First-principles data

Compound, Symmetry, Method, Remark, Mean Fermi velocity [10⁵ m/s]
AuSn2, Fm-3m, PW91, doubtful, 9.243